{"formula": "orthorhombic MoTa3", "sg": "Immm", "xc": "DFT-r2SCAN", "lowest optical phonon at the zone centre (negative if imaginary) [cm⁻¹]": 130.6}
{"formula": "SnIrF6", "sg": "R-3", "xc": "DFT-r2SCAN", "lowest optical phonon at the zone centre (negative if imaginary) [cm⁻¹]": 103.9}
{"formula": "SiGe", "sg": "Amm2", "case": "+1.5% shear strain between [100] and [001]", "xc": "DFT-PBEsol", "lowest optical phonon at the zone centre (negative if imaginary) [cm⁻¹]": 64.58}
{"formula": "trigonal Ga3PSb2", "sg": "P3m1", "case": "+1.5% shear, axes [0001] and [11-20]", "xc": "PET-OMat-S (machine-learned potential)", "lowest optical phonon at the zone centre (negative if imaginary) [cm⁻¹]": 38.53}
{"formula": "rhombohedral barium hexafluoroplumbate", "sg": "R-3", "xc": "DFT-r2SCAN", "lowest optical phonon at the zone centre (negative if imaginary) [cm⁻¹]": 91.27, "mean electronic relative permittivity": 2.585, "long-wavelength refractive index (mean over directions)": 1.608, "birefringence (extraordinary less ordinary index)": 0.057}
{"formula": "rhombohedral NiB4", "sg": "R-3m", "case": "(0001)-plane biaxial strain: -1%", "xc": "MACE-MPA-0 (machine-learned potential)", "lowest optical phonon at the zone centre (negative if imaginary) [cm⁻¹]": 208.3}
{"formula": "rhombohedral NiLaSi2", "sg": "R-3m", "case": "using the SrNiSi2 cell parameters", "xc": "MACE-MPA-0 (machine-learned potential)", "lowest optical phonon at the zone centre (negative if imaginary) [cm⁻¹]": 117.7}
{"formula": "tetragonal VTaCu6S8", "sg": "P-4m2", "xc": "DFT-r2SCAN", "lowest optical phonon at the zone centre (negative if imaginary) [cm⁻¹]": 45.74, "mean lattice thermal conductivity at 300 K [W/(m K)]": 5.404, "lattice thermal conductivity across the c axis at 300 K [W/(m K)]": 5.269, "lattice thermal conductivity along the c axis at 300 K [W/(m K)]": 5.675, "mean lattice thermal conductivity at 300 K with a single isotope of each element [W/(m K)]": 5.435}